First-principles data

Within r2SCAN+rVV10, Sc2ZrTe4 in P21/m is found to have a shear modulus of 33 GPa and a Young's modulus of 81 GPa.
CrZn12 in Im-3 (nonmagnetic calculation) was studied in DFT (r2SCAN), where its shear modulus equals 17.8 GPa and its Young's modulus equals 50.2 GPa.
Pd5B2 in C2/c was studied in DFT (r2SCAN), where its shear modulus equals 55 GPa and its Young's modulus equals 151 GPa.
Co4SnS8 in F-43m was studied in DFT (r2SCAN), where its shear modulus equals 40 GPa and its Young's modulus equals 104 GPa.
Within DFT (r2SCAN), MgGaAlO4 in Imma is found to have a shear modulus of 96 GPa and a Young's modulus of 246 GPa.
CdTe in P4/nmm was studied in r2SCAN+rVV10, where its shear modulus equals 13 GPa and its Young's modulus equals 32 GPa. As measured, CdTe (F-43m) has a shear modulus of 14 GPa (polycrystal, 298 K). As measured, CdTe (zincblende, F-43m) has a Young's modulus of 37 GPa.
TiSn5O12 in P2/c was studied in r2SCAN+rVV10, where its shear modulus equals 92 GPa and its Young's modulus equals 240 GPa.
Within DFT (r2SCAN), SmCuPb in P63mc is found to have a shear modulus of 48 GPa and a Young's modulus of 119 GPa.
Within DFT (r2SCAN), Sc2TaGaC2 in P63/mmc is found to have a shear modulus of 103 GPa and a Young's modulus of 249 GPa.
GdAs31Te16Se32 in Cm was studied in r2SCAN+rVV10, where its shear modulus equals 18 GPa and its Young's modulus equals 45 GPa.
Lu3ThV4O12 in Pm was studied in DFT (r2SCAN), where its shear modulus equals 78 GPa and its Young's modulus equals 207 GPa.
Within DFT (r2SCAN), CaPtSiO5 in Pbam is found to have a shear modulus of 84 GPa and a Young's modulus of 217 GPa.